DFT results

RhScSe (F-43m) / LDA / longitudinal wave speed c<sub>L</sub> in a polycrystal: 5.184 km s⁻¹ / speed of sound (shear waves, polycrystal): 2.408 km s⁻¹ / elastic-constant Debye temperature T<sub>D</sub>: 310.0 K